First-principles data

Hf2CoNi6 (C2/m), (001) surface, 5.9 Å film by PBEsol → D(E) averaged from about 0.2 eV below to about 0.2 eV above E_F 1.163 states/eV per atom, spin polarization near the Fermi level -36.79 %, maximum local spin moment 0.892 Bohr magnetons